{"formula": "monoclinic In3Ga4PAs6", "sg": "No. 8", "case": "Si_Ga (site 3 of 4), 1 in 12", "xc": "MS1", "remark": "doubtful: it includes the strain energy of another functional's geometry", "substitution energy E_sub [eV]": 1.38}
{"formula": "rhombohedral Cd5ZnS6", "sg": "No. 146", "case": "Cl_S (site 4 of 4), 1 in 12", "xc": "HSE06", "remark": "doubtful: it includes the strain energy of another functional's geometry", "substitution energy E_sub [eV]": 1.06}
{"formula": "naquite (iron monosilicide)", "case": "Zn_Fe, 1 in 16", "xc": "PET-OMat-S (machine-learned potential)", "substitution energy E_sub [eV]": 1.53}
{"formula": "monoclinic Ga3Al3AsSb5", "sg": "No. 6", "case": "In_Ga (site 1 of 3), 1 in 6", "xc": "MACE-MPA-0 (machine-learned potential)", "substitution energy E_sub [eV]": 0.18}
{"formula": "cubic Ra2CuPoO6", "sg": "No. 225", "case": "Br_Po, 1 in 4", "xc": "HSE06", "remark": "doubtful: it includes the strain energy of another functional's geometry", "substitution energy E_sub [eV]": 3.00}
{"formula": "tetragonal YFe2Ga2C", "sg": "No. 123", "case": "Lu_Y, 1 in 4", "xc": "PET-OMAD-S (machine-learned potential)", "substitution energy E_sub [eV]": 0.55}
{"formula": "trigonal Ge3N4 (germanium nitride)", "sg": "No. 159", "case": "Cr_Ge (site 2 of 2), 1 in 12", "xc": "r2SCAN+rVV10", "remark": "doubtful: it includes the strain energy of another functional's geometry", "substitution energy E_sub [eV]": 0.04}
{"formula": "1T-palladium ditelluride", "case": "B_Te, 1 in 18", "xc": "PBEsol", "substitution energy E_sub [eV]": 2.99}